SiI3CH3 adsorbed on tetragonal MoSi2(110) with mixed Mo/Si termination by optB88-vdW//rev-vdW-DF2 (remark: the same calculation in rev-vdW-DF2 missed its lab check on binding energies) => ΔG_ads (harmonic approximation, 200 °C, 10 Pa) -1.54 eV, ΔG_ads (harmonic approximation, 300 °C, 10 Pa) -1.26 eV, ΔG_ads (harmonic approximation, 400 °C, 10 Pa) -0.98 eV
InGaZnO4 (amorphous, low density, 5.53 g/cm³), Ga atom (bonded to 4 O at 1.81 to 1.93 Å), pristine structure from quench run 7 by r2SCAN with semicore states (remark: such values missed their lab check; a learned potential made the glass) => gallium-71 quadrupolar coupling C_Q 20.9 MHz
dissociative electron attachment to gas-phase IrOBr2 yielding IrBr2⁻ + O by B2GP-PLYP-D3(BJ)//ωB97X-D3(BJ) (remark: not checked against measurements; includes a large, rough spin-orbit shift) => thermodynamic threshold (T = 0 K) 1.52 eV
dissociative electron attachment to gas-phase CH2FCF3 yielding CF3CH2⁻ + F, parent molecule: 1,1,1,2-tetrafluoroethane by B2GP-PLYP-D3(BJ)//ωB97X-D3(BJ) (remark: not checked against measurements) => thermodynamic threshold (T = 0 K) 3.23 eV
the gas-phase ion-pair formation e⁻ + SnH2(OMe)2 → SnH2(OMe)⁻ + OCH3⁺ (rearranged) + e⁻ by CCSD(T)//ωB97X-D3(BJ) (remark: not checked against measurements) => thermodynamic threshold (T = 0 K) 8.39 eV
amorphous indium gallium zinc oxide with an atomic ratio of In:Ga:Zn = 1:3:2, O atom (bonded to 1 In, 1 Ga and 1 Zn; 3.05 Å from the defect) at an O vacancy (charge +2; the missing O was bonded to 1 In, 1 Ga and 1 Zn; nearest metals Zn at 2.4 Å, In at 2.5 Å, Ga at 2.8 Å, Zn at 3.1 Å and Zn at 3.3 Å) by LAK on r2SCAN geometries (remark: such values missed their lab check; a learned potential made the glass) => nuclear quadrupole coupling constant C_Q of ¹⁷O 4.52 MHz
N2O(ad) on a Ru(0001) slab preloaded with 1.9 C5H4Et groups per nm², 1.59 nm² surface supercell by RPBE//rev-vdW-DF2 (remark: the same calculation in rev-vdW-DF2 missed its lab check on clean surfaces) => energy of adsorption (negative = exothermic) -0.08 eV
gas-phase dissociative electron attachment e⁻ + SeH(NHMe) → SeH + NHMe⁻ by ωB97M-V//ωB97X-D3(BJ) (remark: not checked against measurements) => thermodynamic threshold (T = 0 K) 1.77 eV
dissociation of adsorbed CH2CO into adsorbed CH2C and O on Pt(111) by r2SCAN+rVV10//rev-vdW-DF2 (remark: the same calculation in rev-vdW-DF2 missed its lab check) => reaction barrier measured from the adsorbed reactant 2.13 eV, transition-state energy relative to the gas-phase reactant 0.02 eV
gas-phase dissociative electron attachment e⁻ + SiCl3(NHtBu) → SiCl3 + NHtBu⁻ by PBE0-D3(BJ)//ωB97X-D3(BJ) (remark: not checked against measurements) => thermodynamic threshold (T = 0 K) 3.67 eV
wurtzite AlN [No. 186], H_i by r²SCAN => shortest H–N separation, defect charge +1 1.02 Å
decomposition of adsorbed C2H6 to 2 CH3* on tetragonal WSi2(112) terminated by Si by rev-vdW-DF2 => breaking C–C bond length in the transition state 2.22 Å, imaginary frequency of the transition state (magnitude, rigid slab) 754 cm⁻¹, q_ads(TS), net Bader charge -0.21 e, zero-point vibrational energy correction to the forward reaction barrier -0.13 eV